Crystal	Symmetry	System	Functional	Remark	Average nearest-neighbor outward relaxation at the defect site [Å]	Maximum host-atom displacement [Å]
Ta6Nb2CN3	P2/m, no. 10	neutral Ta vacancy (V_Ta) (site 2 of 3), 24-atom cell	r²SCAN	-	0.037	0.084
Sc-V-Ga compound ScV2Ga4	I4/mmm, no. 139	neutral vanadium on the Sc site, 28-atom cell	r²SCAN	-	-0.070	0.070
V-Ru-Ir compound VRuIr6	P4/mmm, no. 123	neutral vanadium on the Ru site, 32-atom cell	r²SCAN	-	-0.012	0.014
tantalum tungsten molybdenum silicide Ta2W2MoSi10	Fmm2, no. 42	neutral Mo on the Ta site (Mo_Ta) (site 1 of 2), 45-atom cell	r²SCAN	-	-0.020	0.031
strontium iridium tin nitride Sr5IrSnN2	P4/mmm, no. 123	neutral N vacancy (V_N), 36-atom cell	r²SCAN	not the ground state	-0.051	0.085
indium gallium aluminum antimonide InGa4AlSb6	Pm, no. 6	neutral Ga on the Sb site (Ga_Sb) (site 5 of 6), 24-atom cell	r²SCAN	-	-0.149	0.160
HfTiV2O8	Imm2	neutral V vacancy (site 1 of 2), 36-atom cell	r²SCAN	-	0.250	0.464
Ba-Ir compound BaIr	R-3m, no. 166	neutral Ba vacancy (V_Ba), 28-atom cell	r²SCAN	-	0.024	0.092